First-principles data

1. low-density amorphous InGaZnO4 (4.75 g/cm³), O atom (bonded to 2 In and 1 Ga; 2.84 Å from the defect) at interstitial H (charge -1; as H on metal; nearest metals In at 1.9 Å, In at 2.1 Å, In at 2.8 Å, In at 2.8 Å and Zn at 2.9 Å): DFT (r2SCAN) (remark: not checked against measurements; a learned potential made the glass; the structure isn't a minimum in HSE06; usually not the lowest form at this charge; without the cell's charged background, about 0.2 eV higher per unit of positive charge; with the core hole its sign may differ) initial-state O 1s core-level shift (CLS) from the mean O binding energy in the defect-free film -0.45 eV, O 1s binding energy shift without final-state effects, relative to the same atom in the absence of the defect -0.26 eV